First-principles data

Si(001)-(2×1):H surface (termination intact outside the sites involved), band of the twist of SiH2 bonded to two Si (one mode per cell) at the reacting site before the step Cl* + H* → HCl(g) (with both atoms from the first of two neighbouring top atoms that aren't dimerised (SiH-Cl and SiH-H); each site atom also has an outer H), 2.4 nm² cell
functional: rev-vdW-DF2
remark: not checked against measurements
absolute IR intensity A per cell (E-field perpendicular to the surface): 0.0 km/mol

amorphous SiO2 surface with 4.1 OH groups per nm², band of the antisymmetric Si-O stretch of O bonded to two Si (the higher in wavenumber of 2 such; one mode per cell) at the reacting site after the step O-H* + O-SiMe2(NMe2)* → (O)2SiMe2* + HNMe2 (earlier: SiMe2(NMe2)2 binds at O-H and loses NMe2 as HNMe2), 1.5 nm² cell
functional: rev-vdW-DF2
remark: not checked against measurements; one small patch, and a learned potential made the glass; the product may have lower forms
absolute IR intensity A per cell (E-field perpendicular to the surface): 370 km/mol